DFT results

With r²SCAN+rVV10, we obtain for a film of CuS (0001) on Cu3Ge (001) a shortest distance across of 2.38 Å.

Calculations on Fm-3m NbN(100) on Fm-3m PbTe(100) with r²SCAN+rVV10 yield a shortest distance across of 3.04 Å and an interface dipole of -0.718 eV.